Fe8NbHf3 (R3m, rhombohedral) by DFT-r2SCAN -> average atomic basin volume of hafnium from Bader analysis 14.1 Å³, average atomic basin volume of niobium from Bader analysis 15.9 Å³, average atomic basin volume of iron from Bader analysis 14.1 Å³
Tb2CBrCl (P3m1) by r²SCAN+rVV10 shifted to the HSE06 gap -> ordinary-ray index of refraction at a wavelength of 589 nm 2.33, refractive index n_c at 589 nm 2.60